First-principles data

When TiMoPtAl in Pmmm is calculated with optB88-vdW, the average DOS within approximately ±0.2 eV of the Fermi level is 0.846 states/eV per atom and the mean Fermi velocity ⟨vF⟩ is 3.146 10⁵ m/s.
When BrI₂Rb₃ in P3̄m1, No. 164 is calculated with GGA-PBEsol, the lowest zone-center optical phonon frequency (negative if imaginary) is 39.36 cm^-1, the mean clamped-ion dielectric constant is 2.790, the direction-averaged n(0) is 1.670 and the signed birefringence (nε − nω) is -0.003.
When ordered Sr₀.₅Ca₁.₅HgGe in P4̄m2, No. 115 is calculated with MACE-MPA-0 (machine-learned potential) (remark: doubtful), the enthalpy of mixing ΔH_mix from the Fm3̄m end members Sr₂HgGe and Ca₂HgGe is 9.222 meV per atom.
We ran HISS on ordered MgTe₀.₂₅Se₀.₇₅ in Pm3̄m, No. 221 ((111) biaxial strain, ε = -2%) and found that its atomic volume is 21 Å³ per atom.
We ran GGA-PBEsol on ordered Mg₀.₂Hg₀.₆Zn₀.₂Te in R3m, No. 160 (uniaxial strain ε = +1.2% along [112̄0]) and found that its lowest zone-center optical phonon frequency (negative if imaginary) is 16.80 cm^-1.
We ran GGA-PBEsol on ordered Sr₀.₅Ba₀.₅O₂ in C2/m, No. 12 and found that its harmonic average of the effective mass of holes over crystal directions is 2.863 m0, its Hill shear modulus is 41.16 GPa, its Young's modulus (Voigt–Reuss–Hill average) is 105.5 GPa, its Poisson's ratio from the Hill-averaged bulk and shear moduli is 0.281 and its vL (polycrystal) is 5.005 km/s.
When Mg₂O₆SrW in C2/m, No. 12 is calculated with r²SCAN, the lowest zone-center optical phonon frequency (negative if imaginary) is -53.89 cm^-1, the mean clamped-ion dielectric constant is 3.696 and the direction-averaged n(0) is 1.923.
When N₄TaY₃ in Cmmm, No. 65 is calculated with GGA-PBEsol, the atomic volume is 13 Å³ per atom.